crystal, system, method, remark, quadrupole coupling C_Q of ⁶⁷Zn [MHz]
amorphous GaZnO_x (Ga/Zn = 1/5), "Zn atom (bonded to 4 O at 1.94 to 2.05 Å), non-defective cell, melt-quench realization 4", HSE06 on r²SCAN geometries, such values missed their lab check; a learned potential made the glass, 24.1